H at the (10-13)[1-210] symmetric tilt grain boundary in hcp Ru, one solute atom per 0.67 nm² by DFT (PBEsol) (remark: the same calculation in r2SCAN missed its lab check) -> segregation energy at the most stable site, relative to an interstitial site in bulk Ru (negative = favorable segregation) -0.26 eV